Computed values

| formula | space group | theory | remark | energy of formation [eV/atom] |
|---|---|---|---|---|
| Ba3SrHf2S8 | C2 | HSE06 | - | -2.04 |
| GaCoBa2 | R3m | SevenNet-l3i5 (machine-learned potential) | - | -0.20 |
| AlSnInSc | Pmmm | WC | doubtful: it includes the strain energy of another functional's geometry | -0.36 |
| Zn3HfAg2 | P4/mmm | LDA | - | -0.17 |
| ZnLa2BaO5 | I4/mcm | r2SCAN | - | -3.07 |
| CdSr2O2Br2 | C2/m | r2SCAN+D3(BJ) | - | -2.40 |
| TePBr | P3m1 | r2SCAN+D4 | - | -0.14 |
| CaRa3O4 | Cmmm | PBEsol | - | -2.41 |
| PbSi5 | Imm2 | r2SCAN | - | 0.18 |
| SiPtO4 | P2/m | PBEsol | - | -1.59 |
| CsRbLi4Bi2 | Pmm2 | LDA | - | -0.58 |
| AgBS2 | C2/m | PET-MAD-S 1.6 (machine-learned potential) | - | -0.28 |